DFT results

crystal  symmetry  system  theory  nearest-neighbor distance of Mn at the dislocation core, charge state +1 [Å]  q_Löwdin(Mn) at the dislocation core, defect charge q = +1 [e]  Hirshfeld moment on the Mn atom at the dislocation core (q = +1) [Bohr magnetons]  separation between the most favourable binding site and the centre of the dislocation core in charge state +1 [Å]  percentage excess in Voronoi volume, in the pristine core, at its preferred site in charge state +1 [%]
Si  Fd-3m  interstitial Mn in the core of the full 60° dislocation, Burgers vector 1/2⟨110⟩, line along ⟨110⟩, glide plane (111), core structure: glide set, with a 5/7 ring and its core atoms paired along the line, one defect per 15.4 Å of line  r2SCAN  2.40  0.92  3.80  1.7  3.6